{"formula": "Ge2SbScTe5(010)", "sg": "Cm, monoclinic", "case": "11.9 Å film", "xc": "PBE", "E_vac − E_CBM [eV]": 3.86}
{"formula": "Bi2InSbTe6", "sg": "Cm, monoclinic", "case": "two-dimensional (2D) nanosheet, 2 layers", "xc": "PBE+D3(BJ)", "remark": "doubtful", "E_vac − E_CBM [eV]": 4.64}